Calculations on the reaction Ru(tmm)(CO)3 → Ru(tmm)(CO)2* + CO (Ru(tmm)(CO)3 = tricarbonyl(trimethylenemethane)ruthenium) at a full inhibitor layer of benzoic acid (bound by PhCOOH + OH* → C7H5O2* + H2O; 0.7 per nm²) on SiOCH model surface of methylated a-SiO<sub>2</sub> (2.8 Si-CH<sub>3</sub>/nm², 1.4 OH/nm²) (surface cell area 1.45 nm², p = 10 Pa) with transition-state theory on rev-vdW-DF2//r²SCAN+rVV10 (remark: not checked against measurements; one patch of a glass that a learned potential made; the slab may have a lower form; with estimated vibrations) yield an Arrhenius E<sub>a</sub> of the reaction from the adsorbed state at 250 °C of 1.69 eV, a lg(k/s⁻¹) for the reaction starting from the adsorbed state, 250 °C of -3.2, a log10(k_−1/s⁻¹) for the reverse step at 250 °C of 9.5, an Arrhenius activation energy for desorption of the gaseous product at 250 °C of 0.29 eV, a base-10 logarithm of the product desorption rate constant in s⁻¹ at 250 °C of 11.2 and a log10 of the reactive sticking coefficient at 250 °C of -16.6. Calculations on V_O in a-In-Ga-Zn-O (In:Ga:Zn = 1:3:2) (mean over 3 sites with 1 In + 1 Ga + 2 Zn around the O site, Fermi level at the conduction band minimum, against ½O2) with HSE06 (remark: a learned potential made the glass; not checked against measurements) yield a ΔE<sub>f</sub> (charge +2) of 4.12 eV and a ΔE<sub>f</sub> (charge 0) of 3.42 eV. With r2SCAN, we obtain for a substitutional Rh impurity at the Si site (Rh<sub>Si</sub>) in beta-silicon nitride (P6<sub>3</sub>/m) (net magnetization 2 μB (q = -1), 3 μB (q = -2)) (remark: such energies were too low in their lab check) a vertical PL energy, conduction band electron captured by the defect at q = -1 of 1.35 eV, a vertical photoionization energy for electron emission from charge state -2 of 2.88 eV, a vertical PL energy, valence band hole captured by the defect at q = -2 of 2.10 eV and a vertical absorption energy for exciting a valence band electron to the defect at charge -1 of 3.64 eV. Calculations on MoOCl4 adsorbed on a full inhibitor layer of 3-hexyne (bound by hexyne → C6H9* + ½ H2; 3.4 per nm²), less one molecule per cell, on clean (110) facet of W (1.48 nm² supercell) with transition-state theory on optB88-vdW//r²SCAN+rVV10 (remark: not checked against measurements; with estimated vibrations) yield a k<sub>B</sub> T² d ln k<sub>des</sub>/dT for molecular desorption at 400 °C of 2.84 eV, a log10 k<sub>des</sub> (k<sub>des</sub> in s⁻¹) for desorption of the intact molecule at 250 °C of -9.4, a log10 k<sub>des</sub> (k<sub>des</sub> in s⁻¹) for desorption of the intact molecule at 400 °C of -3.3 and a log10 k<sub>des</sub> (k<sub>des</sub> in s⁻¹) for desorption of the intact molecule at 550 °C of 0.6. With r²SCAN+rVV10 with HSE06 band edges, we obtain for a substitutional Fe impurity at the Ge site (Fe<sub>Ge</sub>) in cristobalite-like germanium diselenide (I-42d) (remark: a further charge may be stable; this method missed its lab check) a q<sub>max</sub> (stable charge states) of 1 e and a q<sub>min</sub> (lowest stable charge state) of -2 e. With RPBE + transition-state theory with a kT/h prefactor, we obtain for near-interface Si dangling bond (back bonds: 2 Si, 1 O) in SiO<sub>2</sub> on Si(001) (1.2 Å into the Si from interface 1, total charge 0, reaction: Si• + NH3 → Si-NH2 + H) (remark: one path at one site in one model; the released atom ends up bonded, not free; an end point may not be fully relaxed; more than one step, with one saddle converged; not checked against measurements) a decadic logarithm of the forward rate constant in 1/s, corrected for zero-point energy, at 125 °C of 8.3 and a decadic logarithm of the forward rate constant in 1/s, corrected for zero-point energy, at 400 °C of 10.4. Calculations on the gas-phase reaction Ru(PhEt)(cod) → Ru(cod) + PhEt (PhEt: ethylbenzene, cod: 1,5-cyclooctadiene) with CCSD(T)//PBE0-D3(BJ) (remark: not checked against measurements) yield a bond strength as the dissociation enthalpy at T = 298 K of 283.6 kJ mol⁻¹. Calculations on intact Al–O bond near the amorphous HfO<sub>2</sub>/amorphous Al<sub>2</sub>O<sub>3</sub> interface (0.3 Å into the amorphous Al2O3 from interface 2, total charge 0, reaction: among the atoms of Al-O + H2, a step that breaks H-H and forms Hf-H, Hf-H and O-H) with RPBE + transition-state theory with a kT/h prefactor (remark: one path at one site in one model; a more direct path may be much lower; not checked against measurements) yield a decadic logarithm of the forward rate constant in 1/s, corrected for zero-point energy, at 125 °C of -6.1, a decadic logarithm of the forward rate constant in 1/s, corrected for zero-point energy, at 400 °C of 1.9, a log10 of the backward rate constant in s⁻¹, including ZPE correction, at 125 °C of 9.1 and a log10 of the backward rate constant in s⁻¹, including ZPE correction, at 400 °C of 10.9. Calculations on one Mo atom on free-standing graphene with a hexavacancy (one ring removed) (adsorption geometry, 66-atom sheet under periodic boundary conditions) with r²SCAN+rVV10 yield a WF, atom side of 4.93 eV. With RPBE//r²SCAN+rVV10, we obtain for gaseous AlF(NMe2)2 (remark: only r2SCAN+rVV10 has a lab check's verdict) an E(dimer) − 2E(monomer), per dimer of -1.69 eV. Calculations on the Si–O bond-breaking step in the wet etching of SiO<sub>2</sub> (modeled by the Si(OH)<sub>2</sub>F-OSiH<sub>3</sub> cluster) by aqueous HF with H<sub>3</sub>PO<sub>4</sub> (with 3 extra water molecules treated explicitly, 1 mol L⁻¹ preassembled etchant, via an associative pathway) with ωB97M-V/C-PCM//B3LYP-D4 (remark: this method missed its lab check; in ωB97M-V/SMD it lies below a neighboring minimum, so is no barrier from that side) yield a Gibbs free energy change from the isolated reactants to transition state 3 (silicon–oxygen bond scission) at 25 °C of 31.1 kJ mol⁻¹. With rev-vdW-DF2//r²SCAN+rVV10, we obtain for the reaction PhSH → SPh* + H* (by S-H scission; PhSH = benzenethiol) on amorphous Al2O3 with 7.2 OH per nm² (1.11 nm² cell) (remark: r2SCAN+rVV10 missed its lab check on barriers; one patch of a glass that a learned potential made; the slab has a lower form) an activation barrier from the adsorbed state of 0.70 eV and a transition-state energy relative to the separated reactants of -0.27 eV.